HSE06@PBE run on MgSnP2 in I-42d finished: calculated band gap = 1.89 eV